First-principles data

The recoil ejection of AlO from the surface of clean Al(111) + 21.8 O/nm² (AlO incl. shared ligands, outward surface-normal kick, 4 Al-Al, 3 Al-O, 2 O-Al surface bonds, Al 0.66 Å below the top atom, 0.83 nm² cell, 0 K) was studied in r²SCAN, where its mean length of its Al-Al bonds to the surface (before the kick) equals 2.79 Å, its mean length of its Al-O bonds to the surface (before the kick) equals 1.77 Å, its mean length of its O-Al bonds to the surface (before the kick) equals 1.83 Å, its Al-O bond length within the group (before the kick) equals 1.73 Å, its total Bader charge of the group (before the kick) equals 0.76 e and its Bader charge of the kicked Al (before the kick) equals 2.46 e.